Computed values

With ωB97M(2) with measured sublimation enthalpies, we obtain for deposition of solid Ru from gaseous RuO$_{4}$ and HCOOH by RuO$_{4}$ + 4 HCOOH → Ru + 4 CO$_{2}$ + 4 H$_{2}$O, with all other species gaseous (remark: the same calculation in ωB97M-V missed its lab check) a Δ$_{r}$H(298 K) of -7.90 eV.
Calculations on the reaction O-[C5H15N2Si]* + MoO2Cl2 → O-MoOCl2(O[C5H15N2Si])* at a full inhibitor layer of tris(dimethylamino)(methyl)silane (bound by SiMe(NMe2)3 + H* → SiC5H15N2* + C2H7N; 1.4 per nm²) on amorphous SiO$_{2}$ surface bearing 4.1 OH groups per nm² (1.45 nm² cell, gas at 10 Pa) with transition-state theory on r2SCAN+rVV10 (remark: not checked against measurements; a higher saddle may lie on the way; an unconfirmed saddle; one patch of a glass that a learned potential made; other bonds change too; the slab has a lower form; with estimated vibrations) yield a log10 of the attempt frequency for reaction from the adsorbed state in s⁻¹ at 400 °C of 13.2 and a log10 of the rate constant from the adsorbed state in s⁻¹ at 400 °C of 9.2.